* Sr2TeBr2 (P-3m1): HSE06 calculated minimum direct energy gap 4.012 eV
* CoPt4Ni3Si4 (Pm), neutral H interstitial, 24-atom cell: HSE06 DOS within ~0.4 eV of E_F 0.153 states/eV per atom
* Cr4Al, (110)-oriented film, ~9 Å thick ({310} of the parent cubic lattice): HISS calculated electronic band gap 0.00 eV
* NaTl2BiI6 (R3), Se substituting for I (site 1 of 2), 1 in 18: PBEsol calculated maximum gap around the Fermi energy 1.707 eV, calculated energy gap between occupied and unoccupied states 0.076 eV
* Ru2PtNiAl4 (P4mm), (110) surface plane, d_slab = 10.6 Å: HSE06 (remark: doubtful: it includes the strain energy of another functional's geometry) surface energy σ 2.00 J/m2
* LaIrPdGa2 (P4/nmm), (100) surface plane, d_slab = 8.5 Å: r²SCAN mean nearest-neighbor separation 2.598 angstrom, slab thickness between the outermost nuclei 6.829 angstrom, minimum interatomic distance 2.447 angstrom
* Pd2B (Pnnm), boron-site carbon (CB), 1 of 8 replaced: r²SCAN cell length a 4.649 angstrom, unit cell dimension b 5.189 angstrom, lattice parameter c 3.151 angstrom, average nearest-neighbor distance at the 6-coordinate dopant site 2.091 angstrom, relative variation of the volume per atom -0.122 %
* Sb6SeTe8, two-dimensional crystal: HSE06 VBM depth below vacuum 5.30 eV